Simulation summary

We ran TASK on a •O=Hf2 center near the interface of a-HfO2 with single-layer MoS2 (1.5 Å into the amorphous HfO2 from interface 2) (remark: one site in one model; a metastable level in HSE06; the same calculation in HSE06 missed its lab check) and found that its (+1/0) charge transition level above the VBM of monolayer MoS2 is 0.10 eV and its (0/-1) charge transition level above the VBM of monolayer MoS2 is 0.13 eV.